Simulation summary

| crystal | symmetry | case | method | remark | result |
|---|---|---|---|---|---|
| Ca2 In1 N1 | Cmcm | mobile electrons | HSE06+SOC | - | S (900 K, doping 1e+18 cm⁻³) 17 μV/K; S (900 K, doping 1e+19 cm⁻³) 17 μV/K; S (900 K, doping 1e+20 cm⁻³) 16 μV/K; S (900 K, doping 1e+21 cm⁻³) -1 μV/K |
| ordered Sn0.5Si0.5Se2 | P-42c | mobile holes (h⁺) | HSE06+SOC | - | S (900 K, doping 1e+18 cm⁻³) 717 μV/K; S (900 K, doping 1e+19 cm⁻³) 578 μV/K; S (900 K, doping 1e+20 cm⁻³) 380 μV/K; S (900 K, doping 1e+21 cm⁻³) 182 μV/K |
| Au2 P4 Sr1 | Fddd | mobile holes (h⁺) | HSE06+SOC | - | S (900 K, doping 1e+18 cm⁻³) 101 μV/K; S (900 K, doping 1e+19 cm⁻³) 228 μV/K; S (900 K, doping 1e+20 cm⁻³) 217 μV/K; S (900 K, doping 1e+21 cm⁻³) 51 μV/K |
| 3R-MoSe2 | R3m | electrons | HSE06+SOC | - | S (900 K, doping 1e+18 cm⁻³) -761 μV/K; S (900 K, doping 1e+19 cm⁻³) -565 μV/K; S (900 K, doping 1e+20 cm⁻³) -368 μV/K; S (900 K, doping 1e+21 cm⁻³) -183 μV/K |
| NdCuW2O8 | P-1 | electrons | hybrid DFT (HSE06) | - | S (900 K, doping 1e+18 cm⁻³) -728 μV/K; S (900 K, doping 1e+19 cm⁻³) -530 μV/K; S (900 K, doping 1e+20 cm⁻³) -332 μV/K; S (900 K, doping 1e+21 cm⁻³) -145 μV/K |
| AlVO4 | C2221 | holes | r2SCAN+SOC | - | S (900 K, doping 1e+18 cm⁻³) 847 μV/K; S (900 K, doping 1e+19 cm⁻³) 649 μV/K; S (900 K, doping 1e+20 cm⁻³) 450 μV/K; S (900 K, doping 1e+21 cm⁻³) 250 μV/K |
| Ba1 Cd1 Ge1 | P63/mmc | mobile holes (h⁺) | HSE06+SOC | - | S (900 K, doping 1e+18 cm⁻³) 7 μV/K; S (900 K, doping 1e+19 cm⁻³) 11 μV/K; S (900 K, doping 1e+20 cm⁻³) 43 μV/K; S (900 K, doping 1e+21 cm⁻³) 52 μV/K |
| Cd1 Cl3 Tl1 | Pnma | mobile holes (h⁺) | r2SCAN+SOC | - | S (900 K, doping 1e+18 cm⁻³) 691 μV/K; S (900 K, doping 1e+19 cm⁻³) 493 μV/K; S (900 K, doping 1e+20 cm⁻³) 295 μV/K; S (900 K, doping 1e+21 cm⁻³) 102 μV/K |
| BaS | Pm-3m | holes | r2SCAN+SOC | - | S (900 K, doping 1e+18 cm⁻³) 779 μV/K; S (900 K, doping 1e+19 cm⁻³) 581 μV/K; S (900 K, doping 1e+20 cm⁻³) 384 μV/K; S (900 K, doping 1e+21 cm⁻³) 205 μV/K |
| Cu1 In1 S1 Te1 | Cc | mobile electrons | r2SCAN+SOC | The undoped crystal's own electrons and holes change the coefficient by 10 μV/K or more up to 10¹⁸ per cm³ at 600 K and up to 10¹⁸ at 900 K, and the second set's often at heavier doping and lower temperature too. Those values hang on the gap, and on giving electrons and holes the same relaxation time. r2SCAN usually makes a gap too narrow. HSE06 gives these bands a gap of 1.00 eV | S (900 K, doping 1e+18 cm⁻³) -204 μV/K; S (900 K, doping 1e+19 cm⁻³) -179 μV/K; S (900 K, doping 1e+20 cm⁻³) -106 μV/K |
| K1 O2 Pr1 | R-3m | mobile holes (h⁺) | r2SCAN+SOC | - | S (900 K, doping 1e+18 cm⁻³) 927 μV/K; S (900 K, doping 1e+19 cm⁻³) 729 μV/K; S (900 K, doping 1e+20 cm⁻³) 531 μV/K; S (900 K, doping 1e+21 cm⁻³) 334 μV/K |
| Ca2 Hf1 O6 Sn1 | P21/c | mobile holes (h⁺) | HSE06+SOC | - | S (900 K, doping 1e+18 cm⁻³) 902 μV/K; S (900 K, doping 1e+19 cm⁻³) 703 μV/K; S (900 K, doping 1e+20 cm⁻³) 505 μV/K; S (900 K, doping 1e+21 cm⁻³) 308 μV/K |
| AgO | P21/c | holes | r2SCAN+SOC | The undoped crystal's own electrons and holes change the coefficient by 10 μV/K or more up to 10¹⁹ per cm³ at 300 K, up to 10²⁰ at 600 K and up to 10²¹ at 900 K, and the second set's often at heavier doping and lower temperature too. Those values, of which some even have their sign reversed, hang on the gap, and on giving electrons and holes the same relaxation time. r2SCAN usually makes a gap too narrow. HSE06 gives these bands a gap of 0.84 eV | S (900 K, doping 1e+18 cm⁻³) -64 μV/K; S (900 K, doping 1e+19 cm⁻³) -60 μV/K; S (900 K, doping 1e+20 cm⁻³) -15 μV/K; S (900 K, doping 1e+21 cm⁻³) 168 μV/K |
| Mg3ZnTe4 | P-43m | electrons | r2SCAN+SOC | - | S (900 K, doping 1e+18 cm⁻³) -515 μV/K; S (900 K, doping 1e+19 cm⁻³) -319 μV/K; S (900 K, doping 1e+20 cm⁻³) -146 μV/K |
| CaVF7 | P21/m | electrons | HSE06+SOC | The electrons are so heavy that they may hop rather than move in bands, which the calculation assumes | S (900 K, doping 1e+18 cm⁻³) -878 μV/K; S (900 K, doping 1e+19 cm⁻³) -679 μV/K; S (900 K, doping 1e+20 cm⁻³) -481 μV/K; S (900 K, doping 1e+21 cm⁻³) -281 μV/K |
| BaCaMgSbP | Cmc21 | electrons | r2SCAN+SOC | The undoped crystal's own electrons and holes change the coefficient by 10 μV/K or more up to 10¹⁸ per cm³ at 900 K, and the second set's often at heavier doping and lower temperature too. Those values hang on the gap, and on giving electrons and holes the same relaxation time. r2SCAN usually makes a gap too narrow. HSE06 gives these bands a gap of 1.19 eV | S (900 K, doping 1e+18 cm⁻³) -528 μV/K; S (900 K, doping 1e+19 cm⁻³) -360 μV/K; S (900 K, doping 1e+20 cm⁻³) -177 μV/K; S (900 K, doping 1e+21 cm⁻³) -63 μV/K |